First-principles data

Task: estimate the band alignment (HSE06, as a correction to r2SCAN+rVV10) result for a (110)-oriented surface of zinc-blende ZnSe.
Answer: barrier height min(Φ_e, Φ_h) from GaAs at the HSE06 level 0.02 eV, hybrid-functional (HSE06) hole barrier ΔE_v from GaAs for the most stable surface 1.00 eV and HSE06 conduction band offset relative to GaAs for the most stable surface 0.02 eV

Q: What does band alignment (HSE06, as a correction to r2SCAN+rVV10) give for a (0001)-oriented surface of TbH₂Br (R-3m) (remark: 4f levels left out)?
A: The barrier height min(Φ_e, Φ_h) from GaAs at the HSE06 level is 0.33 eV, the hybrid-functional (HSE06) hole barrier ΔE_v from GaAs for the most stable surface is 0.33 eV and the HSE06 conduction band offset relative to GaAs for the most stable surface is 0.61 eV.